Calculated properties

| formula | space group | system | functional | remark | result |
|---|---|---|---|---|---|
| O vacancy near the SiO$_{2}$/polar-GaN interfaces | - | 1.2 Å into the amorphous SiO2 from interface 1, the Ga face, (0001), of GaN against SiO2, total charge +1, reaction: H in the O vacancy → the vacancy + H on a nearby anion | r2SCAN meta-GGA | one path at one site in one model; not checked against measurements | E$_{TS}$ − E$_{IS}$ 2.41 eV |
| O vacancy near the o-Hf$_{0.5}$Zr$_{0.5}$O$_{2}$(100)/a-SiO$_{2}$ interface | - | 0.7 Å into the orthorhombic Hf0.5Zr0.5O2 from interface 1, total charge 0, reaction: the O vacancy + H2 → 2 H on its cations | r2SCAN meta-GGA | one path at one site in one model; the start was held apart, and is no minimum; the H2 is bound to the site; not checked against measurements | ΔE$_{rxn}$ -2.00 eV |
| clean Rh(111) surface | - | surface Rh atom (bonded to 9 Rh, and to Si of the adsorbate; 0.1 Å above the adsorbate-free surface's top heavy atom) beside reacted SiMe2Cl2 (split into C2H6ClSi (on Rh) and Cl (on Rh)), at a coverage of 1.01/nm² | r²SCAN ΔSCF on r²SCAN+rVV10 geometries | its lab check passed, but had no case like this; other products may be lower | Rh 3d5/2 core-electron binding energy (CEBE) from E$_{F}$ on a scale anchored to one measured line 307.11 eV; Rh 3d5/2 chemical shift referenced to the substrate's own Rh 3d5/2 line -0.11 eV; Rh 3d5/2 CLS in the initial-state approximation, relative to the substrate peak -0.43 eV; final-state term of ΔE$_{B}$(Rh 3d5/2) relative to the substrate peak 0.32 eV |
| CH$_{4}$ on a free-standing WS$_{2}$ monolayer | - | undissociated, 0.72 molecules/nm² | rev-vdW-DF2//r²SCAN+rVV10 | not checked against measurements | E$_{ad}$ (negative values indicate attraction to the surface) -0.12 eV |
| TaCl5 adsorbed on fluorinated wurtzite ZnO(10-10), with 11.9 F per nm² | - | coverage 0.75 per nm², reacted: split into TaCl4 (on F, O and Zn) and Cl (on Zn), 1 Ta-Cl bond opened | HSE06-D3//r²SCAN+rVV10 | not checked against measurements; the surface is metastable, as it has a lower form; other products may be lower | adsorption energy of the reacted state relative to the gas-phase molecule (negative if exothermic) -2.50 eV |
| clean Mo(110) surface | - | full inhibitor layer of tris(dimethylamino)(methyl)silane (bound by SiMe(NMe2)3 → SiC5H15N2* + C2H6N*), 1.3 molecules per nm² in a 1.54 nm² surface cell | RPBE//r²SCAN+rVV10 | r2SCAN+rVV10 missed its lab check on layers' densities and losses | mean reaction energy per molecule -0.19 eV; re-adsorption reaction energy of the least strongly bound molecule 0.50 eV |
| Si$_{3}$N$_{4}$/Si(001) | - | N atom (bonded to 3 Si at 1.69 to 1.85 Å; 3.3 Å from the defect's centre; 2.0 Å into the amorphous Si3N4 from the interface) at interstitial H (charge -1; 1.1 Å into the amorphous Si3N4 from the interface) in a stack | HSE06 ΔSCF | atoms' shifts narrowly missed their lab check; one small model of the interface | E$_{B}$ − ⟨E$_{B}$⟩ for N 1s (average taken inside the amorphous Si$_{3}$N$_{4}$ without the defect) -1.51 eV |
| amorphous indium gallium zinc oxide with an atomic ratio of In:Ga:Zn = 1:1:2 | - | O atom (bonded to 1 In and 3 Zn; 3.09 Å from the defect) at an O vacancy holding two H (charge +2; as one H on metal and a hydroxyl; the missing O was bonded to 2 In and 2 Zn; nearest metals In at 2.0 Å, Zn at 2.5 Å, In at 2.8 Å, Zn at 3.1 Å and Zn at 3.5 Å) | HSE06 on r²SCAN geometries | such values missed their lab check; a learned potential made the glass | ¹⁷O quadrupole coupling constant (C_Q) -3.40 MHz |
| monoclinic (P21/c) HfO2 | - | clamped to the polar phase's (101) plane at +2% biaxial strain, in its own lowest orientation | r2SCAN meta-GGA | not checked against measurements | total energy relative to the ferroelectric orthorhombic (Pca2_1) film 14.8 meV per formula unit |
| amorphous Ga-Zn-O with Ga:Zn = 1:2 | - | hydroxyl's H at interstitial H (charge +1) | LAK on r²SCAN geometries | such values missed their lab check, which had only other elements; a learned potential made the glass; most sites include a lasting rearrangement of the glass | unsigned quadrupolar coupling C_Q of the ²H nucleus, average of 8 sites 0.255 MHz; min. absolute ²H QCC (C_Q, 8 sites) 0.185 MHz; ²H C_Q magnitude (max. of 8 sites) 0.289 MHz; 1σ scatter of absolute ²H C_Q values over 8 sites 0.037 MHz |
| gas-phase dissociative ionization e⁻ + InF3(PMe3) → InF3⁺ + PMe3 + 2 e⁻ | - | - | PBE0-D3(BJ)//ωB97X-D3(BJ) | not checked against measurements | thermochemical threshold E$_{th}$(0 K) 14.47 eV |
| MgSiO$_{3}$ glass | - | reaction Si-O + HF → Si-F + H-O of one molecule with one Si-O bond, reaction at Si in 4-fold O coordination, cleaving a representative 1.62 Å bond to O that is linked to 1 Si and 2 Mg at 98° and 130° to the cleaved bond | transition-state theory on r²SCAN+rVV10 | not checked against measurements; a learned potential made the glass; other bonds change too; the highest of 2 saddles; includes the molecule's move from another atom, where it may react more easily; rough, as the saddle's unstable mode wasn't resolved; no tunnelling or back reaction | base-10 logarithm of the ZPE-inclusive rate prefactor in s⁻¹ at 25 °C 11.2; base-10 logarithm of the ZPE-inclusive rate prefactor in s⁻¹ at 400 °C 12.1; base-10 logarithm of the ZPE-inclusive rate prefactor in s⁻¹ at 900 °C 12.4 |
| lithium copper germanide (LiCu$_{2}$Ge) | Fm-3m, #225 | - | HSE06 hybrid DFT | not checked against measurements | Sharvin conductance per unit area through the (001) plane 0.802 ×10¹⁵ S/m²; Sharvin conductance per unit area through the (110) plane 0.785 ×10¹⁵ S/m²; Sharvin conductance per unit area through the (111) plane 0.803 ×10¹⁵ S/m²; direction-averaged specific Sharvin conductance 0.796 ×10¹⁵ S/m² |
| pair of neutral Ne and Tc atoms in vacuum | - | head-on impact, CM-frame energies, lowest electronic state obtained | scalar-relativistic CCSD(T) | not checked against measurements | distance of closest approach at 1000 eV 0.4765 Å; distance of closest approach at 3000 eV 0.3113 Å |
| Si-I | - | $\mathrm{H_{i}}$–$\mathrm{Pt_{Si}}$ center, M$_{tot}$ = 1 μ_B at q = 0, M$_{tot}$ = 0 μ_B at q = -1 | HISS | the spin is unsure; the carrier changes its orbital on the way; such barriers missed their lab check, and real ones can be far lower | nonradiative hole capture barrier in the Marcus approximation, charge state -1 before capture 0.73 eV |
| pair of neutral Al and Zn atoms in vacuum | - | head-on impact, CM-frame energies, lowest electronic state obtained | scalar-relativistic r²SCAN | not checked against measurements | distance of closest approach at 1 eV 1.951 Å; distance of closest approach at 3 eV 1.756 Å; distance of closest approach at 10 eV 1.456 Å; distance of closest approach at 30 eV 1.162 Å; distance of closest approach at 100 eV 0.890 Å; distance of closest approach at 300 eV 0.679 Å |
| amorphous Si$_{3}$N$_{4}$ surface with 4.3 NH$_{2}$ nm⁻² and 4.3 NH nm⁻² | - | reaction N-H* + HfCl4 → N-HfCl3* + HCl at a full inhibitor layer of butyltrihydroxysilane (bound by Si(nBu)(OH)3 + NH2* → SiC4H11O3* + NH3; 3.4 per nm²), less one molecule per cell,, 1.16 nm² slab cell, gas phase at 10 Pa | transition-state theory on HSE06-D3(BJ)//r²SCAN+rVV10 | not checked against measurements; an unconfirmed saddle; its edge-sharing tetrahedra may be unusually reactive; one patch of a glass that a learned potential made; the reference layer relaxed to a lower form; the separated products may be too high; the slab has a lower form; with estimated vibrations | log10(r$_{net}$ / s⁻¹) per site at 150 °C, competing reactions neglected -11.5; log10(r$_{net}$ / s⁻¹) per site at 250 °C, competing reactions neglected -6.1; log10(r$_{net}$ / s⁻¹) per site at 350 °C, competing reactions neglected -2.7 |
| gas-phase reaction TiCl3 → TiCl2 + Cl | - | - | a collision-limit estimate on ωB97M(2)//PBE0-D3(BJ) with Lindemann falloff | not checked against measurements | log k upper limit (base 10, k in s⁻¹) at 300 °C and 100 Pa N$_{2}$ -25.4 |
| (0001) face of ruthenium with 25% of its hcp hollows filled by oxygen in a 2×2 superstructure | - | O atom (in ClMoO2; bonded to Mo, and to Ru of the surface) of the adsorbed product of the step MoO2Cl2 → MoO2Cl* + Cl*, at a coverage of 0.99/nm² | r²SCAN ΔSCF on r²SCAN+rVV10 geometries | its lab check passed, but had no case like this; the product may have lower forms | O 1s core-electron binding energy (CEBE) from E$_{F}$ on a scale anchored to one measured line 530.13 eV |
| CF2 adsorbed on amorphous SiO2 with 4.1 Si-CH3 per nm² | - | coverage 0.69 per nm², intact | ωB97M-V//r²SCAN+rVV10 | not checked against measurements; one small patch, and a learned potential made the glass; at best metastable, as a reacted form is lower in r2SCAN+rVV10 | E$_{ad}$ (negative values indicate attraction to the surface) -0.34 eV |
| organosilicate glass (SiCOH) with CH3/Si = 2/3 (Si$_{27}$C$_{18}$O$_{45}$H$_{54}$ model) | - | one Xe atom, static structure, most stable location in one simulation box, center-to-nearest-atom distance in undisturbed glass: 2.93 Å, shortest contact: Xe···H 3.29 Å | r²SCAN+rVV10 | the glass is a bond-switching model | highest harmonic eigenfrequency of the guest with the glass immobilised 70 1/cm; harmonic wavenumber ν̃ of the 2nd highest guest mode in a rigid glass matrix 50 1/cm; 3rd highest harmonic frequency of the guest (host atoms fixed) 30 1/cm |
| Ir | Fm-3m, #225 | [221] tensile deformation with full transverse and shear relaxation | r2SCAN meta-GGA | - | elastic strain energy per atom under a tensile strain of 1% 2.8 meV/atom; elastic strain energy per atom under a tensile strain of 2.5% 16.5 meV/atom; elastic strain energy per atom under a tensile strain of 5% 60.2 meV/atom |
| amorphous In-Zn-O with In:Zn = 1:1 | - | O atom (bonded to 3 In and 1 Zn; 3.25 Å from the defect) at an O vacancy holding one H (charge +1; as H on metal; the missing O was bonded to 1 In and 3 Zn; nearest metals Zn at 1.7 Å, In at 2.2 Å, Zn at 2.4 Å, Zn at 2.5 Å and In at 3.3 Å) | r2SCAN meta-GGA | such values missed their lab check; a learned potential made the glass | ¹⁷O quadrupole coupling constant (C_Q) -1.90 MHz; electric field gradient asymmetry parameter 0.79 |
| SiF3I adsorbed on Si-terminated NiSi2(111) | - | - | r²SCAN+rVV10//rev-vdW-DF2 | the same calculation in rev-vdW-DF2 missed its lab check | adsorption energy, with more negative values meaning stronger binding -0.37 eV; ΔE$_{f}$ [HF(g)/SiH$_{4}$(g)/HI(g)/H$_{2}$(g) reference] -5.10 eV |